Calculated properties

Rh (space group #166) was studied in MEAM (force field), where its energy relative to the face-centred cubic (fcc) structure equals 22.10 meV/atom.